DFT results

Crystal, Space group, Case, Theory, Mean atomic volume [Å³ per atom]
CdZn4Te5, P3m1, under biaxial strain of -1% in the (0001) plane, bond-order (force field), 28